Computed values

We ran DFT (LDA) on a 2D form of ZrTeS4 [C2/m, no. 12] (1-layer) (remark: doubtful) and found that its electron band mass is 0.18 m₀. We ran r2SCAN+rVV10 on a 2D form of V2CdCl6 [C2/m, no. 12] (thickness of 2 layers) (remark: not the ground state) and found that its electron band mass is 0.65 m₀.